{"formula": "Bi4PdRh", "sg": "P2/m", "xc": "r2SCAN+D3(BJ)-ATM", "remark": "doubtful: the cell and its end members may not have kept one structure", "ΔE_mix vs. I4/mmm Bi2Pd and I4/mmm Bi2Rh [meV atom⁻¹]": -18.33}